Computed values

## HfP2Sc (P4/mmm, No. 123)
OFR2 results
mean atomic volume: 17.9 Å³/atom

## C4H10O (P1)
DD-PBE0 results
calculated band gap: 10.09 eV

## In3NAsSb (Cm), Cm order with 67% unlike pairs
DFT (PBEsol) results
theoretical density: 6.163 g/cm³
average nearest-neighbor distance ⟨dNN⟩: 2.395 Å
lattice constant a: 21.79 Å
b: 4.076 Å
cell length c: 7.123 Å
∠(a, c) of the conventional cell: 109.0 degrees

## tetradymite-type Bi2SeTe2, -0.75% uniaxial strain along [1-100]
GFN1-xTB (tight binding) results
strain-induced change in total energy: 0.163 meV per atom
stress along the uniaxial loading direction (positive for tension): -0.246 GPa

## HgK2Se4Si (I-42m, No. 121), on the lattice of K2HgGeSe4
TPSS results
electron effective mass m*: 0.33 m0

## Hf3O8Zr (P-4m2, No. 115), -3% biaxial strain in the (110) plane
WC results
calculated minimum direct energy gap: 4.154 eV

## AsBa (P6_3/mmc, No. 194)
RPA@r²SCAN results
ΔHf: -1.14 eV atom⁻¹

## BiCoTa3 (P2_1/m, No. 11)
SG4 results
density of states N(E) averaged over approximately EF ± 0.2 eV: 0.674 states/eV per atom

## F9GaSc2 (P-3m1, No. 164), -3.6% uniaxial strain along [0001]
DFT-LDA results
remark: doubtful
reciprocal of the direction-averaged inverse hole effective mass: 3.003 m0

## C6H10N2O4 (Ibam, No. 72), at 1.5 GPa
CHGNet 0.3.0+D3(BJ) (machine-learned potential) results
remark: without LO-TO splitting
highest Γ-point phonon frequency: 3075 1/cm

## Ba2SrZn3In9 (Fmm2)
PET-MAD-S 1.6 (machine-learned potential) results
mean atomic volume: 26.9 Å³/atom

## AgCdPS4 (I-4, No. 82)
PET-OMat-S+D3(BJ) (machine-learned potential) results
shear modulus (VRH average): 8.89 GPa
aggregate Young's modulus Y (VRH): 24.37 GPa
C11: 36.96 GPa
C12: 23.35 GPa
C13: 32.72 GPa
C33: 48.07 GPa